Simulation summary

[rev-vdW-DF2//r2SCAN+rVV10] F-terminated α-Al2O3(0001) (10.2 F/nm²), reaction Al* + 3 F* + HBr(g) → Al vacancy + AlF2Br(g) + HF(g) at a top Al atom (originally bonded to 3 F and 3 O), reconstructed surface, 1.37 nm² cell (remark: r2SCAN+rVV10 missed its lab check on which materials etch; the starting site has a lower form; the surface has many rebuilt forms, and lower ones may exist): overall reaction energy per removed atom = 4.27 eV
[RPBE//r2SCAN+rVV10] HfF4(100) with one added HfF4 unit, reaction Hf* + 4 F* + 4 Al(CH3)3(g) → Hf(CH3)4(g) + 4 AlF(CH3)2(g) at the added Hf atom (originally bonded to 6 F), 1.52 nm^2 surface supercell (remark: r2SCAN+rVV10 missed its lab check on which materials etch): overall reaction energy per removed atom = 1.20 eV
[r2SCAN+rVV10] α-AlF3(01-12) (CN = 5 site), reaction Al* + 3 F* + 3 SiCl4(g) → Al vacancy + AlCl3(g) + 3 SiFCl3(g) at a top Al atom (originally bonded to 5 F), 1.92 nm^2 surface supercell (remark: this method missed its lab check on which materials etch): overall reaction energy per removed atom = 4.74 eV
[r2SCAN+rVV10] amorphous HfO2 surface with an F coverage of 6.7 nm⁻², reaction Hf* + 4 F* + 3 HCOOH(g) → Hf vacancy + HfF(HCOO)3(g) + 3 HF(g) at a top Hf atom (originally bonded to 5 F and 1 O), 1.19 nm^2 surface supercell (remark: this method missed its lab check on which materials etch; one patch of a glass that a learned potential made; the surface is metastable, as it has a lower form): overall reaction energy per removed atom = 4.69 eV